Compound  Symmetry  Method  Maximum phonon energy [meV]
AlB2  P6/mmm  r²SCAN  130